Simulation summary

Q: What does r2SCAN meta-GGA give for tantalum molybdenum carbide (TaMoC2) (#164)?
A: The DOS near E_F (about ±0.2 eV) is 0.555 states/eV per atom and the average band velocity magnitude at E_F is 4.023 10⁵ m/s.

Task: estimate the revPBE result for rutile NbO2.
Answer: DOS near E_F (about ±0.2 eV) 0.512 states/eV per atom

Q: What does DFT-LDA give for Li2NiIn (F-43m) (+2.4% biaxial strain in the (111) plane, other dimensions held)?
A: The DOS near E_F (about ±0.2 eV) is 0.464 states/eV per atom, the average band velocity magnitude at E_F is 6.760 10⁵ m/s, the E_strain is 9.240 meV/atom and the mean biaxial stress (tension positive) is 4.022 GPa.

Q: What does DFT (PBE) give for tungsten molybdenum nitride (WMoN2) (#25) (biaxially strained by +1% in the (010) plane, cell otherwise fixed)?
A: The DOS near E_F (about ±0.2 eV) is 0.515 states/eV per atom, the average band velocity magnitude at E_F is 5.547 10⁵ m/s, the E_strain is 4.948 meV/atom and the mean biaxial stress (tension positive) is 7.497 GPa.

Task: estimate the r2SCAN meta-GGA result for Ge3Sn (#12).
Answer: DOS near E_F (about ±0.2 eV) 0.054 states/eV per atom

Task: estimate the DFT (PBEsol) result for platinum nickel silicide (PtNi3Si4) (#6).
Answer: DOS near E_F (about ±0.2 eV) 0.268 states/eV per atom

Task: estimate the AM05 result for B27-TiB (+1.6% (001) biaxial strain).
Answer: DOS near E_F (about ±0.2 eV) 0.507 states/eV per atom

Q: What does DFT-LDA give for PtGeSb2Te5 (#156) (-1.5% (0001) biaxial strain)?
A: The DOS near E_F (about ±0.2 eV) is 0.558 states/eV per atom.

Task: estimate the r2SCAN meta-GGA result for titanium vanadium phosphide (TiVP2) (#44) (+0.8% (010) biaxial strain).
Answer: DOS near E_F (about ±0.2 eV) 0.539 states/eV per atom, average band velocity magnitude at E_F 2.150 10⁵ m/s, spin polarization around the Fermi energy -36.47 %, maximum local spin moment 0.618 μ_B, E_strain 1.336 meV/atom and mean biaxial stress (tension positive) 2.008 GPa

Task: estimate the DFT (PBE) result for PtGe (Pm-3m).
Answer: DOS near E_F (about ±0.2 eV) 0.501 states/eV per atom, average band velocity magnitude at E_F 7.624 10⁵ m/s, arithmetic mean of the Voigt and Reuss shear moduli 7.72 GPa, modulus of elasticity (Hill average) 22.75 GPa, elastic modulus C11 160.3 GPa and elastic modulus C12 131.9 GPa

Q: What does DFT (PBE) give for Pt4SiGe3 (Pm) (+1% biaxial strain in the (100) plane)?
A: The DOS near E_F (about ±0.2 eV) is 0.256 states/eV per atom.

Task: estimate the DFT (PBE) result for PbSrCuO3 (Imm2) (on the lattice of BaSrCuO3).
Answer: DOS near E_F (about ±0.2 eV) 0.122 states/eV per atom